formula  system  theory  remark  result
Mn on Hf's site in free-standing monolayer 1T-HfS2  -  HSE06  such sites, shapes and spins missed their lab check  spin magnetic moment per supercell, charge state -2 5 μB; shortest Mn–S bond length, charge state -2 2.62 angstrom; atomic charge of Mn by Bader partitioning, total charge -2 1.29 e
Os substitutional at the Mo site of freestanding single-layer 2H-MoS2  -  HSE06  such sites, shapes and spins missed their lab check  spin magnetic moment per supercell, charge state +2 0.0 μB; shortest Os–S bond length, charge state +2 2.36 angstrom; atomic charge of Os by Bader partitioning, total charge +2 0.60 e; spin magnetic moment per supercell, charge state +1 1 μB; shortest Os–S bond length, charge state +1 2.33 angstrom; atomic charge of Os by Bader partitioning, total charge +1 0.64 e
O vacancy with added 2 H near the interface of nitrided SiO2 on the polar faces of 4H-SiC  0.9 Å into the amorphous SiO2 from interface 1, the Si face, (0001), of 4H-SiC against nitrided SiO2  HSE06  one site in one model; the passivant doesn't stay bonded at the defect  total spin magnetization in charge state +4 0.00 μB
an O vacancy near the interface of amorphous Al2O3 on amorphous InGa3Zn2O8  0.8 Å into the amorphous InGa3Zn2O8 from interface 2, at a site bonded to 1 Al + 2 Ga  HSE06  one site in one model  total spin magnetization in charge state 0 0.00 μB; d_min(Al-Ga) across the vacancy, q = 0 2.65 angstrom